Simulation summary

crystal & space group & system & method & remark & result \\
\hline
Ag8ZnGa7O16 & R-3m & - & r²SCAN & the magnetic order is undecided & magnetic moment per atom 0.03 μ_B/atom \\
strontium bismuth oxide (Sr₄Bi₂O) & I4mm & - & r²SCAN+rVV10 & - & donor level depth EC − ED (hydrogenic model) 9.3 meV; donor Bohr radius 35.2 Å; ε_static (point-charge screening) 20.9 \\
Hg₅Ga₁₆Ge₃As₂₄ & Pmm2 & slab: large & r²SCAN & - & E_ads(H) from r2SCAN -0.57 eV \\
Li₂Pb₂TeSe₂ & R3̄m & - & r²SCAN+rVV10 & - & donor level depth EC − ED (hydrogenic model) 4.4 meV; donor Bohr radius 36.2 Å; ε_static (point-charge screening) 43.4 \\
silver copper aluminum oxide (AgCuAl₂O₄) & R3̄m & - & r²SCAN+rVV10 & - & E_form -2.27 eV atom⁻¹ \\
indium nitride (In₁₄N₉) & I4̄m2 & - & r²SCAN+rVV10 & - & ρ 6.94 g/cc; cohesive energy per atom 3.57 eV atom⁻¹; total DOS at the Fermi energy 0.106 per eV per atom \\
CaCu₈Cd₁₅In₇BS₃₂ & P1 & - & r²SCANh & - & ρ 4.64 g/cc; formation energy ΔEcp relative to the most competing phases 42 meV/atom \\
Cu6Ge5O14(CO4) & P-1 & - & r²SCAN+U & - & modulus of elasticity in shear 26 GPa; Young's modulus E 70 GPa \\
strontium gallium vanadium oxide (Sr₂GaV₂O₉) & P2₁/m & - & r²SCAN+U & - & E_form -2.62 eV atom⁻¹ \\
PtAg₃ intermetallic & Pm3̄m & (221)-oriented surface & r²SCAN & - & work function Φ 4.56 eV \\
MgIr₂Al intermetallic & P4/mmm & - & r²SCAN & - & volume per atom 14.0 Å3/atom \\
BaSb₂Te₄ & C2/m & - & HSE & - & calculated band gap 1.12 eV \\